First-principles data

* Ag1 Te1 Tl1 (space group Pnma): r²SCAN+SOC mean electron effective mass 0.26 electron masses
* cubic perovskite PbSnO<sub>3</sub> (space group Pm-3m): DFT (r2SCAN) mean electron effective mass 0.27 electron masses
* Au1 Br1 (space group I4<sub>1</sub>/amd), at a pressure of 2 GPa: AM05 mean electron effective mass 0.15 electron masses
* Ge3 Si11 (space group Imm2), -1.5% uniaxial deformation along [100]: DFT (r2SCAN) (remark: doubtful) mean electron effective mass 0.27 electron masses
* Ga1 O6 Y3 (space group R3): DFT (PBE) mean electron effective mass 0.46 electron masses
* zincblende AlAs (space group F-43m), under biaxial strain of -1.6% in the (110) plane: DFT (PBEsol) (remark: doubtful: the result may have an error that comes from the set-up or the analysis) mean electron effective mass 0.32 electron masses [measured: unstrained AlAs (F-43m): electron mass = 0.35 m_e (density-of-states, approximate)]
* Cd1 Ga1 O8 Sc3 Zn1 (space group R3m), at the lattice parameters of ZnCdGaAl<sub>3</sub>O<sub>8</sub>: DFT (r2SCAN) mean electron effective mass 0.40 electron masses
* Al2 O6 Pb1 Ti1 (space group I-42m), at a pressure of 10 GPa: DFT (PBE) mean electron effective mass 1.42 electron masses